Calculated properties

With r2SCAN+rVV10, we obtain for the reaction As-Se + HCl → As-Cl + H-Se of one molecule with one As-Se bond in As2Se3 glass (at one 2.4 Å bond picked as typical, with the attacked As bonded to 3 Se, and the leaving Se to 1 Se and 1 As at an angle of 97° to the bond) (remark: a learned potential made the glass; the highest of 2 saddles) a calculated Γ-point band gap of the cell at the transition state of 0.71 eV.
With DFT-PBEsol, we obtain for the band of the bend of OH bonded to two Hf (the highest in wavenumber of 5 such; one mode per cell) at the reacting site before the step O-H* + RuCp2 → O-Ru(C5H5)* + CpH on hydroxylated m-HfO2(-111) with 2.3 terminal and 2.3 bridging OH groups per nm² (A_cell = 1.3 nm²) (remark: not checked against measurements) an IR intensity per cell with the field normal to the surface of 0.0 km/mol.
With DFT-PBEsol, we obtain for the band of the C-H stretch of CH3 bonded to three Mo (the lower in wavenumber of 2 such; one mode per cell) at the reacting site after the step Pt(MeCp)Me3 → Pt(MeCp)Me2* + Me* on clean Mo(110) (A_cell = 1.1 nm²) (remark: other bonds also changed, which the equation doesn't show; the product may have lower forms) an average interatomic distance in the bonds that stretch of 1.143 Å.
Calculations on the second transition state in the aqueous cleavage of the Si-O bond of Si(CH3)2(OH)-OSiH3 (a cluster model of a low-k organosilicate) by F⁻ with NH4⁺ (3 further explicit waters, etchant at 1 mol/L, its parts already together, associative path; at this point: Si-O breaks) with B3LYP-D4/C-PCM yield a length of the Si–O bond to the leaving group of 2.268 Å and a magnitude of the imaginary wavenumber of 122 cm⁻¹.